crystal	system	theory	remark	net Ru growth per cycle (400 °C) [atoms/nm²]
Ru thermal ALD on Ru(0001) with Ru(CH2CHCHCH2)(CO)3 as the precursor and N2H4 as the co-reactant	doses: 10 Pa for 2 s then 100 Pa for 10 s, with 5 s purges	a mean-field microkinetic model on r2SCAN+rVV10//rev-vdW-DF2 (worse than guessing on published processes)	this model missed its lab check; the precursor already loosens a ligand as it lands; the model has no sink for the precursor's carbon, so any that stays limits growth; self-limited growth	4.0